Computed values

## HF2⁻-mediated Sc–N bond scission in the ScN model cluster Sc(OH)2(H2O)-NHSc(OH)2(H2O) in water, plus 3 explicit H2O, etchant conc. 1 M, route beginning with attachment of the incoming group to the metal
ωB97M-V/C-PCM//B3LYP-D4 results
remark: this method missed its lab check; includes the metal's uptake of water; the metal may hold too few waters; forms with a further bridge, which can be much lower, were left out
complexation free energy at 25 °C (reactant complex minus separated reactants): -96.4 kJ mol⁻¹
free energy of the Sc–F bond-forming transition state TS1 relative to the isolated reactants at 25 °C: -77.8 kJ mol⁻¹
ΔG of the first intermediate (bond unbroken, new non-aqua ligand on the metal) vs. separated reactants at 25 °C: -135.6 kJ mol⁻¹
Gibbs free energy change ΔG on going from the separated reactants to the second TS (Sc–F bond formation) at 25 °C: -82.4 kJ mol⁻¹
relative Gibbs energy ΔG of INT2 (bond uncleaved, incoming non-water group bound to the metal, 25 °C, separated reactants as zero): -156.4 kJ mol⁻¹
Gibbs free energy of TS3 (Sc-N bond cleavage and H transfer) relative to the separated reactants at 25 °C: -100.3 kJ mol⁻¹

## the aqueous cleavage of the Si-Si bond of Si(GeH3)(SiH3)(OH)-SiH3 (a cluster model of SiGe) by water, 3 further explicit waters, in pure water, direct path with no adduct
r²SCAN-D4/SMD//B3LYP-D4 results
remark: this method missed its lab check
complexation free energy at 25 °C (reactant complex minus separated reactants): 7.6 kJ mol⁻¹
Gibbs energy of activation Δ‡G at 25 °C for step 1 (silicon–oxygen bond formation, silicon–silicon bond cleavage and hydrogen transfer) referenced to the separated reactants: 107.3 kJ mol⁻¹
ΔG of the intermediate vs. separated reactants (bond broken, new group bound to the center, 25 °C): 86.4 kJ mol⁻¹
G(TS2) − G(separated reactants) for H transfer at 25 °C: 80.7 kJ mol⁻¹
relative free energy of the product complex (PC) at 25 °C, with the sum of the isolated reactants set to zero: -66.7 kJ mol⁻¹